{"formula": "SrCdCu4O6", "sg": "No. 25", "xc": "PBEsol", "average distance between Cd and its 8 nearest neighbours [Å]": 2.543}
{"formula": "Mg3La3Sc3Cd2In", "sg": "No. 44", "xc": "r2SCAN", "average distance between Cd and its 8 nearest neighbours [Å]": 3.258}